Calculated properties

When an O atom (bonded to 2 In and 1 Zn; 3.03 Å from the defect) at an O vacancy holding one H (charge +1; as H on metal; the missing O was bonded to 2 In and 1 Ga; nearest metals Ga at 1.8 Å, In at 2.0 Å, In at 2.4 Å, Zn at 3.2 Å and Zn at 3.3 Å) in a-InGaZnO4 (cooling rate 3 K/ps) is calculated with r²SCAN (remark: not checked against measurements; a learned potential made the glass; without the cell's charged background, about 0.2 eV higher per unit of positive charge; with the core hole its sign may differ), the initial-state chemical shift of the O 1s binding energy from its mean in the defect-free film is -0.04 eV and the change in the atom's initial-state O 1s binding energy on introducing the defect is 0.37 eV.